## non-crystalline In-Ga oxide of metal composition In:Ga = 3:1, O atom (bonded to 2 In and 1 Ga; to 3 In and 1 Ga without the defect; 3.45 Å from the defect) at an O vacancy (charge 0; the missing O was bonded to 3 In and 1 Ga; nearest metals In at 1.9 Å, In at 2.2 Å, In at 2.5 Å, Ga at 3.1 Å and Ga at 3.5 Å)
DFT-r2SCAN results
remark: not checked against measurements; a learned potential made the glass; it may ionize in a larger cell; includes a lasting rearrangement of the glass; with the core hole its sign may differ
initial-state oxygen 1s core-electron binding energy minus its mean value in the film without defects: -0.13 eV
defect-induced initial-state shift in the O 1s binding energy of the same atom: -0.75 eV

## Ga2O3 (amorphous), O atom (bonded to 3 Ga; 3.36 Å from the defect) at an O vacancy holding one H (charge -1; as H on metal; the missing O was bonded to 4 Ga; nearest metals Ga at 1.9 Å, Ga at 2.1 Å, Ga at 2.2 Å, Ga at 2.3 Å and Ga at 3.2 Å)
DFT-r2SCAN results
remark: not checked against measurements; a learned potential made the glass; metals trap two of the electrons, and in HSE06 such forms are almost never as stable as charge +1; without the cell's charged background, about 0.2 eV higher per unit of positive charge; with the core hole its sign may differ
initial-state oxygen 1s core-electron binding energy minus its mean value in the film without defects: -0.07 eV
defect-induced initial-state shift in the O 1s binding energy of the same atom: 0.22 eV

## amorphous In-Ga-Zn oxide (In:Ga:Zn = 4:1:1), O atom (of a hydroxyl; neighbours In at 2.06 Å (which has 5 O), In at 2.12 Å (6 O); H at 0.974 Å; 0.97 Å from the defect) at interstitial H (charge -1; as a hydroxyl; nearest metals Zn at 2.2 Å, In at 2.4 Å, In at 2.6 Å, Ga at 2.7 Å and Zn at 3.2 Å)
DFT-r2SCAN results
remark: not checked against measurements; a learned potential made the glass; the structure isn't a minimum in HSE06; metals trap two of the electrons, and in HSE06 such forms are almost never as stable as charge +1; includes a lasting rearrangement of the glass; without the cell's charged background, about 0.2 eV higher per unit of positive charge; with the core hole its sign may differ
initial-state oxygen 1s core-electron binding energy minus its mean value in the film without defects: 0.53 eV
defect-induced initial-state shift in the O 1s binding energy of the same atom: 1.17 eV

## non-crystalline Ga-Zn oxide of metal composition Ga:Zn = 1:1, O atom (bonded to 1 Ga and 2 Zn; 3.06 Å from the defect) at an O vacancy holding two H (charge +2; as one H on metal and a hydroxyl; the missing O was bonded to 2 Ga and 2 Zn; nearest metals Ga at 1.8 Å, Zn at 2.6 Å, Zn at 2.9 Å, Ga at 3.0 Å and Zn at 3.1 Å)
DFT-r2SCAN results
remark: not checked against measurements; a learned potential made the glass; without the cell's charged background, about 0.2 eV higher per unit of positive charge; with the core hole its sign may differ
initial-state oxygen 1s core-electron binding energy minus its mean value in the film without defects: -0.41 eV
defect-induced initial-state shift in the O 1s binding energy of the same atom: -0.04 eV